First-principles data

We ran DFT-r2SCAN on RhScMgO4 (Imma, orthorhombic) and found that its electronic permittivity is 4.78, its ionic permittivity is 7.33, its refractive index is 2.19, its birefringence is 0.233, its reflectance below the gap is 0.139 and its electronic polarisability is 10.6 Å³ per formula unit.